Calculated properties

Formula; Space group; System; Theory; Remark; net magnetization [μB per atom]; expt.
Fe3Pd3Pt2Ni2; Pm; on the lattice of Fe3Co3Pt2Ni2; PBEsol; -; 1.1; -
FeNi4Ru; #47; -; PBEsol; -; 0.7; -
Fe7Al; I4/mmm; +3.6% biaxial strain in the (001) plane; r2SCAN; -; 2.2; -
WCo5; Cmmm; +2.4% biaxial strain in the (001) plane; r2SCAN; -; 1.0; -
InNi4U; #216; -; HSE06; -; 0.6; -
U2BiN2; I4/mmm; +0.8% biaxial strain in the (001) plane; LDA; -; 0.6; -
F6OsSr; #166; -; HSE06; -; 0.2; -
Co2Mg3; #164; at the lattice parameters of Co2In3; HSE06; -; 0.6; -
CuF6La; #166; at the lattice parameters of AcCuF6; PBEsol; -; 0.2; -
FeHfO6Sr2; #225; -; rMS-RPBEl; -; 0.2; -
CuO7P2Zn; #15; -; r2SCAN; -; 0.1; -
Co7In; #225; -; PBEsol; -; 1.3; -
VTe5; Cmcm; -; HSE06; -; 0.2; -
Ag4Co3Cu; #123; -; mBEEF; -; 0.7; -
Ag3CrF7; #8; -; HSE06; -; 0.2; -
C14H10Br4FeS9; P-1; at 2 GPa; rVV10+SOC; -; 0.1; -
Co3Cu5; #99; -; BLYP; -; 0.6; -
Ni2PdZn; #123; at the lattice parameters of PdNi2Al; AM05; -; 0.3; -
FeIr3; Cmcm; -; SCAN+rVV10; -; 0.0; -
Co2Pt5Ni3; C2/m; +1.6% biaxial strain in the (001) plane; PBEsol+SOC; -; 0.8; -
Fe6In2Pb3Sn; #44; pressure: 9 GPa; HSE06; not the ground state; 1.3; -
MnPt2Zr; #123; -; SCAN+rVV10; -; 0.7; -
MnCo2Ge; Fm-3m; +1.6% biaxial strain in the (001) plane, other dimensions held; BLYP; -; 1.3; unstrained MnCo2Ge (Fm-3m): saturation moment per atom = 1.27 μB (magnetisation measurement)
CoMo5Ti2; #47; +3% strain along [100], no Poisson relaxation; HSE06; -; 0.2; -
Co2ReSi; #225; -; LDA; -; 0.2; -
Pt3S4Se6V2; #156; (0001) biaxial strain, ε = -1.5%; r2SCAN+D3(BJ); -; 0.1; -
Fe3Pd5Pt2; #123; -; PBEsol+SOC; -; 1.1; -
Au3V; #221; -; TPSS; -; 0.9; -
Pb2FeTaO6; Pmm2; +1% uniaxial strain along [001]; r2SCAN; not the ground state; 0.5; -
Cu2FePd8; #12; under biaxial strain of +2% in the (001) plane, other dimensions fixed; PBEsol; -; 0.5; -
AsCoLa; #109; at the lattice parameters of LaPtAs; PBEsol; -; 0.2; -
CdI2-type Te2V; -; +0.5% uniaxial deformation along [0001]; TM; -; 0.4; -